Simulation summary

Within r2SCAN, the (100) surface of IrPt3 (P4/nmm) (4.1 Å film) is found to have a density of states within about 0.2 eV of the Fermi level of 1.997 states/eV per atom. Ba5Pb3O8 (I4mm) was studied in PBEsol+D3, where its calculated band gap equals 1.91 eV. Be substituting for Al in C11b Cr2Al (I4/mmm) (20% Be) was studied in r2SCAN, where its lattice constant a equals 2.922 Å, its lattice constant c equals 8.469 Å, its mean distance from the doped site to its 14 nearest neighbours equals 2.675 Å and its change in volume per atom equals -2.454 %. the orthorhombic nickel monogermanide(010) surface (Pnma) (5.1 Å film) was studied in PBEsol, where its density of states within about 0.4 eV of the Fermi level equals 0.549 states/eV per atom.